Calculations on the reaction Ru(MeCp)2* + H* → Ru(MeCp)* + MeCpH* on Ru(0001) (MeCpH: 1-methylcyclopentadiene) with rev-vdW-DF2 (remark: this method puts whole depositions too far uphill) yield a reaction energy (each species adsorbed separately) of -1.56 eV.
With CCSD(T)//ωB97X-D3(BJ), we obtain for gaseous CdI2 (name: cadmium diiodide) a vertical ionization energy of 9.51 eV.
With HSE06 ΔSCF on r2SCAN+rVV10 geometries, we obtain for an O atom (bonded to C and Sn; one of 2 alike) of gaseous bis(1-dimethylamino-2-methyl-2-propoxo)tin (Sn(dmamp)2) (isolated molecule) a core-level O 1s binding energy (from the vacuum level, calibrated to one measured line) of 535.14 eV and a core-level O 1s binding-energy shift (relative to O bonded to 2 H in gaseous H2O) of -4.76 eV.
Calculations on the Al$_{\mathrm{Ti}}$ defect in Al$_3$Ti (space group I4/mmm) (D0_22 structure) with r2SCAN + dilute-defect thermodynamics (remark: not checked against measurements) yield an effective formation energy at low temperature (stoichiometric crystal) of 1.32 eV.
With HISS, we obtain for an O vacancy with added F near the interface of amorphous Al2O3 on amorphous InGaZn4O7 (6.4 Å into the amorphous InGaZn4O7 from interface 1) (remark: one site in one model; not checked against measurements) a binding energy (positive if bound) relative to a free F atom (charge +1 before and after) of 5.72 eV and a binding energy (positive if bound) relative to a free F atom (Fermi level at the CBM of amorphous InGaZn4O7) of 4.61 eV.
Calculations on the reaction H2S → SH* + H* (dissociative adsorption) on bare siloxane-terminated α-quartz SiO$_2$(0001) (calculated in a cell of 1.44 square nanometers) with HSE06-D3(BJ)//r2SCAN+rVV10 (remark: not checked against measurements) yield an adsorption energy before reaction (negative if bound) of -0.23 eV.
With r2SCAN+rVV10, we obtain for thiophene adsorbed on a free monolayer of MoS2 (adsorbed as the whole molecule, 0.72 per square nanometre) (remark: not checked against measurements) an adsorption energy (negative if bound) of -0.46 eV.
Calculations on the reaction CF3C2H4SH → C3H4F3S* + H* (by S-H scission, with the H going to the surface's N) on clean TiN(100) surface (cell footprint 1.16 nm²) with r2SCAN+rVV10 (remark: not checked against measurements) yield a reaction energy (from the separated reactants to the adsorbed products) of -1.22 eV.
Calculations on a Ga atom (bonded to 4 O; 3.65 Å from the defect) at an O vacancy holding one H (charge +1; as H on metal; the missing O was bonded to 1 In, 1 Ga and 2 Zn; nearest metals Ga at 1.9 Å, In at 2.3 Å, Zn at 2.6 Å, Zn at 3.1 Å and In at 3.6 Å) in amorphous InGaZnO$_4$ (a-InGaZnO$_4$) with LAK on r2SCAN geometries (remark: such values missed their lab check; a learned potential made the glass; includes a lasting rearrangement of the glass) yield a quadrupole coupling C_Q of ⁷¹Ga of 13.5 MHz.
With r2SCAN + Landauer transport, we obtain for S substituting for Sc at the Σ3 (112)[1-10] symmetric tilt grain boundary in L12 Al3Sc (1.22 solute atoms per nm²) (remark: this method missed its lab check on pure metals' clean boundaries; may not be converged) a specific resistance added to the clean boundary's of 0.18 fΩ m², a specific resistance of 1.96 fΩ m², a mean electron reflection probability of 52.4 % and a Landauer conductance per area of 0.2674 ×10¹⁵ S/m².
Calculations on RuCp2 adsorbed on diamond(100)-(2×1), with one H on each dimer atom (coverage 0.99 per nm², intact) with rev-vdW-DF2//r2SCAN+rVV10 (remark: not checked against measurements) yield an adsorption energy (negative if bound) of -0.39 eV.
Calculations on a surface Al atom (bonded to 3 O, and to Cl of the adsorbate; 0.3 Å above the adsorbate-free surface's top heavy atom) beside intact adsorbed BCl3 on pristine α-Al$_2$O$_3$(0001) (0.73 nm⁻² coverage) with r2SCAN ΔSCF on r2SCAN+rVV10 geometries (remark: its lab check passed, but had no case like this; at best metastable, as a reacted form is lower; a bond of the surface opens) yield a core-level Al 2p3/2 binding-energy shift (relative to the substrate's own line) of 0.28 eV, an initial-state part of the Al 2p3/2 shift (relative to the substrate's own line) of -0.03 eV and a final-state (screening) part of the Al 2p3/2 shift (relative to the substrate's own line) of 0.31 eV.
Calculations on the ligand transfer F* + SiCl2(CH3)2 → Cl* + SiFCl(CH3)2, which hands Cl to a top Al atom (originally bonded to 4 F and 2 O) on non-crystalline AlOF (simulation cell with a 1.39 nm² cross-section parallel to the surface) with RPBE//r2SCAN+rVV10 (remark: not checked against measurements; one site of one small amorphous model; the starting site has a lower form) yield an adsorption energy before reaction (negative if bound) of 0.12 eV, a reaction energy (from the separated reactants to the separated products) of 0.03 eV, a reaction energy (from the separated reactants to the adsorbed products, before desorption) of -0.12 eV and a desorption energy of the gaseous product of 0.15 eV.
Calculations on the F$_{\mathrm{i}}$–N$_{\mathrm{O}}$ pair in monoclinic HfO$_2$ (space group P2$_1$/c) (charge -1, spin 1/2, on the O site with 3 Hf at a mean 2.08 Å, about C1 symmetry, nucleus: Hf with 6 O at 2.04 to 2.27 Å and 1 N at 2.15 Å, 2.15 Å from the atom with the most spin) with hybrid DFT (HSE06) (remark: this charge is never the stable one) yield a net spin on the atom (in its Voronoi cell) of -0.007 electrons, a net s spin on the atom (in its PAW sphere) of -0.001 electrons, a net p spin on the atom (in its PAW sphere) of -0.001 electrons and a net d spin on the atom (in its PAW sphere) of -0.010 electrons.
With DFT (r2SCAN), we obtain for cleavage fracture on a (111) plane decorated with Ti_Al substitutional defects in Al (space group Fm$\bar{3}$m) (titanium sheet concentration 3.63/nm², equivalent to 1 in every 4 primitive planar cells, neutral supercell, split at an interlayer distance of 2.30 Å) (remark: not checked against measurements) a relaxed work of separation (both faces together) of 2.07 J/m².
With HSE06 on r2SCAN geometries, we obtain for an In atom (bonded to 6 O; 3.93 Å from the defect) at an O vacancy (charge +2; the missing O was bonded to 4 In; nearest metals In at 2.2 Å, In at 2.4 Å, In at 2.4 Å, In at 2.4 Å and Zn at 3.6 Å) in amorphous In-Ga-Zn oxide (In:Ga:Zn = 5:1:3) (remark: such values missed their lab check, which had only other elements; a learned potential made the glass) a quadrupole coupling C_Q of ¹¹⁵In of 107 MHz.
With ωB97X-D3(BJ), we obtain for gaseous C2F5CH2OH⁺ (doublet, cation of: 2,2,3,3,3-pentafluoro-1-propanol) a C-O bond length of 1.302 Å, a O-H bond length of 0.974 Å, a C-H bond length of 1.092 Å, a shortest C-C bond length of 1.569 Å, a longest C-C bond length of 1.954 Å and a shortest C-F bond length of 1.290 Å.
With RPBE on r2SCAN geometries, we obtain for slip by [010] on (101) in TiSi2 (space group Fddd) (between atomic planes 1.04 Å apart, axes b < a < c) (remark: not checked against measurements) a unstable stacking fault energy (relaxed only along the normal) of 2432 mJ/m².
With r2SCAN+rVV10//rev-vdW-DF2, we obtain for CHCCHCHC* → CCHCHC* + CH* on Co(0001) (remark: not checked against measurements; its magnetic state may differ from rev-vdW-DF2's) a reaction energy (each species adsorbed separately) of 0.91 eV.
Calculations on an isolated Mn⁰–Te⁰ atom pair (lowest-energy state found, with respect to the isolated atoms) with scalar-relativistic LDA (remark: not checked against measurements) yield an interaction energy (2.2 Å apart) of -3.469 eV.
With r2SCAN on r2SCAN+rVV10 geometries, we obtain for the reaction Si-C + H2O → Si-OH + H-C of one molecule with one Si-C bond in amorphous SiOCN (hydrogen content 11 at.%, cell composition Si$_{40}$O$_{40}$N$_{18}$C$_{10}$H$_{14}$) (at one 1.98 Å bond picked for a low transition state and for a low product, with the attacked Si bonded to 2 O, 1 N and 1 C, and the leaving C to 2 H and 2 Si at angles of 97°, 109° and 140° to the bond) (remark: the same calculation in r2SCAN+rVV10 missed its lab check on reaction energies; the glass is a bond-switching model) a reaction energy (from the free gas and the empty glass, negative if favourable) of -2.92 eV.
Calculations on the reaction BCl2* → BCl* + Cl* on Mo(110) precovered with 23.2 B per nm² (1.12 nm² cell) with r2SCAN+rVV10//rev-vdW-DF2 (remark: not checked against measurements) yield a reaction energy (each species adsorbed separately) of -0.85 eV.
Calculations on an O atom (of a hydroxyl; neighbours Zn at 2.05 Å (which has 4 O), In at 2.16 Å (6 O), In at 2.16 Å (6 O); H at 1.015 Å; 1.01 Å from the defect) at interstitial H (charge +1; as a hydroxyl; nearest metals Zn at 2.2 Å, Zn at 2.3 Å, In at 2.7 Å, In at 2.7 Å and In at 2.8 Å) in amorphous In-Ga-Zn oxide (In:Ga:Zn = 4:1:1) (1 eV broadening, energy scale calibrated to ZnO's measured peak) with LAK with a full core hole on r2SCAN geometries (remark: such values missed their lab check; a learned potential made the glass; includes a lasting rearrangement of the glass) yield an onset of the O K-edge absorption (where the cross-section reaches 0.25 Mb) of 533.41 eV, a centroid of the O K-edge absorption (over 528 to 548 eV) of 539.81 eV, a peak energy of the O K-edge absorption (1st of 2 peaks) of 538.0 eV and a peak energy of the O K-edge absorption (2nd of 2 peaks) of 540.3 eV.
With PBEsol on r2SCAN geometries, we obtain for interstitial Zn in Si-rich a-SiN:H (13 at.% H) (q = 0, mean over supercells) (remark: not checked against measurements; the glass is a bond-switching model) a barrier to migrate 10 Å from its lowest site of 2.05 eV.
Calculations on SiC (space group P6$_3$mc) (4H, relaxed (pure) shear in the (0001)[1$\bar{1}$00] system) with DFT (r2SCAN) yield a distance between the Si-C neighbours that the load stretches most (at 17.5% shear strain) of 1.927 Å, a distance between the Si-C neighbours that the load stretches most (at 21% shear strain) of 1.948 Å, a distance between the Si-C neighbours that the load stretches most (at 24.5% shear strain) of 1.978 Å, a distance between the Si-C neighbours that the load stretches most (at 28% shear strain) of 2.021 Å, a distance between the Si-C neighbours that the load stretches most (at 28.9% shear strain) of 2.047 Å and a distance between the Si-C neighbours that the load stretches most (at 29.3% shear strain) of 2.084 Å.
Calculations on an O vacancy near the interfaces of HfO$_2$ over SiO$_2$ on Si(110) (0.6 Å into the amorphous SiO2 from interface 2, the first interface of SiO2 with HfO2, at a site bonded to 2 Hf + 1 Si) with HISS (remark: one site in one model; a metastable level in HSE06; not converged with the cell's size; the same calculation in HSE06 missed its lab check) yield a transition level above valence band of Si (+1/0) of 0.84 eV.
Calculations on the ligand transfer F* + SiCl4 → Cl* + SiFCl3, which hands Cl to a top Hf atom (originally bonded to 6 F) on HfF4(100) (1.52 nm² cell) with transition-state theory on r2SCAN+rVV10 (remark: this method missed its lab check on barriers) yield a log10 of the rate of crossing the barrier in s⁻¹ (from the gas at 1 Torr, per free site, 150 °C) of -3.4, a log10 of the rate of crossing the barrier in s⁻¹ (from the gas at 1 Torr, per free site, 250 °C) of -2.7, a log10 of the rate of crossing the barrier in s⁻¹ (from the gas at 1 Torr, per free site, 350 °C) of -2.1, a log10 of the rate constant of crossing the barrier in s⁻¹ (from the adsorbed state, 150 °C) of 1.7, a log10 of the rate constant of crossing the barrier in s⁻¹ (from the adsorbed state, 250 °C) of 3.6 and a log10 of the rate constant of crossing the barrier in s⁻¹ (from the adsorbed state, 350 °C) of 4.9.
With r2SCAN + a Boltzmann size-effect model, we obtain for LiRhIn$_2$ (space group Fm$\bar{3}$m) (orientation-averaged, single crystal, diffuse surface scattering (p = 0)) (remark: not checked against measurements; its bulk resistivity comes from a calculation that missed its lab check) a square-wire resistivity at 295 K (5 nm wide) of 26.8 μΩ cm, a square-wire resistivity at 295 K (10 nm wide) of 17.6 μΩ cm, a square-wire resistivity at 295 K (20 nm wide) of 12.9 μΩ cm and a square-wire resistivity at 295 K (50 nm wide) of 10.2 μΩ cm.
Calculations on the gas-phase reaction Al(CH3)BrCl → AlCl + CH3Br with PBE0-D3(BJ) (remark: the same calculation in ωB97M-V missed its lab check on main-group barriers) yield an activation enthalpy at 298 K (one step) of 402.0 kJ/mol and an activation entropy at 298 K and 1 bar (one step) of 3 J/(mol K).
With r2SCAN+rVV10, we obtain for the 180° domain wall on the (21$\bar{3}$0) plane in wurtzite AlN (kinked IDB*, kink spacing 2½ cells, migrating by kink motion, -3% biaxial strain perpendicular to the polar axis) (remark: this method missed its lab check) an expansion across the wall of 3 pm.
With HSE06 ΔSCF on r2SCAN geometries, we obtain for an In atom (neighbours O at 2.11, 2.14, 2.15, 2.22, 2.31 and 2.44 Å; nearest metal Ga at 3.03 Å; 2.78 Å from the defect) at interstitial H (charge +1; as a hydroxyl; nearest metals In at 2.6 Å, In at 2.7 Å, In at 2.8 Å, Ga at 2.8 Å and In at 2.9 Å) in amorphous InGaZnO_x (In/Ga/Zn molar ratio 3/1/2) (remark: not checked against measurements; a learned potential made the glass; without the cell's charged background, about 0.2 eV higher per unit of positive charge) a core-level In 3d binding-energy shift (relative to its element's mean in the defect-free film) of 0.32 eV.
With DFT (r2SCAN), we obtain for an O atom (bonded to 4 Zn; 3.58 Å from the defect) at interstitial H (charge -1; as H on metal; nearest metals Zn at 1.7 Å, Zn at 1.7 Å, In at 2.6 Å, Zn at 2.8 Å and Zn at 3.0 Å) in amorphous In-Zn-O with In:Zn = 1:3 (remark: not checked against measurements; a learned potential made the glass; usually not the lowest form at this charge; includes a lasting rearrangement of the glass; without the cell's charged background, about 0.2 eV higher per unit of positive charge; with the core hole its sign may differ) an initial-state O 1s binding-energy shift (relative to its element's mean in the defect-free film) of -0.09 eV and an initial-state O 1s binding-energy shift (relative to the same atom without the defect) of 0.17 eV.